Computed values

At the HSE06-D3(BJ)//r2SCAN+rVV10 level, the etch step (*GeH)(*Si)2Si(OH) + H2O(g) + H2O(g) → (*Si)2Si(OH)2 + *GeH2 + H2O(g) (H2O breaking the Si-Ge dimer bond, with a second H2O as the proton's relay) on H-terminated Si$_{0.5}$Ge$_{0.5}$(100)-(2×1) with one H per dimer atom (scission of the 2.47 Å bond at the Si center initially coordinated by one O (1.66 Å), two Si (2.35, 2.36 Å) and one Ge (2.47 Å), 1.22 nm² cell) (remark: its k-points omit Γ, so the gap may be too wide; one random arrangement of the alloy) shows a calculated E$_g$ of the thin slab before reaction, surface states included of 2.01 eV, a highest occupied level of the slab relative to the vacuum level before reaction of -5.20 eV, a lowest unoccupied level of the slab relative to the vacuum level before reaction of -3.19 eV, a calculated post-step slab gap (thin slab, incl. surface states, free of gaseous products) of 2.11 eV, an E$_{HOMO}$ of the reacted slab (E$_{vac}$ = 0, any gas product removed) of -5.24 eV and an E$_{LUMO}$ − E$_{vac}$ of the slab (after the step, any gaseous product desorbed) of -3.12 eV.
According to HSE06-D3(BJ)//r2SCAN+rVV10, the etch step (*NH)2(*O)SiF + HF(g) + NH3(g) → (*NH)2SiF2 + *OH + NH3(g) (HF breaking the Si-O back bond, with NH3 as the proton's relay; NH in place of two of the site's O neighbours) on (101) surface of α-cristobalite SiO$_2$ with a single-silanol density of 4.9 nm⁻² (simulation box with 1.63 nm² in-plane area) has a calculated E$_g$ of the thin slab before reaction, surface states included of 6.76 eV, a highest occupied level of the slab relative to the vacuum level before reaction of -8.11 eV, a lowest unoccupied level of the slab relative to the vacuum level before reaction of -1.35 eV, a calculated post-step slab gap (thin slab, incl. surface states, free of gaseous products) of 6.66 eV, an E$_{HOMO}$ of the reacted slab (E$_{vac}$ = 0, any gas product removed) of -7.94 eV and an E$_{LUMO}$ − E$_{vac}$ of the slab (after the step, any gaseous product desorbed) of -1.27 eV.